Q: What does PBEsol give for SrMnSi in P4/nmm (remark: without LO-TO splitting)?
A: The maximum zone-center phonon frequency (no LO-TO splitting) is 375 1/cm.

Q: What does SevenNet-0 (machine-learned potential) give for Cr2Ge4SeTe5 in C2/m (remark: without LO-TO splitting)?
A: The maximum zone-center phonon frequency (no LO-TO splitting) is 172 1/cm.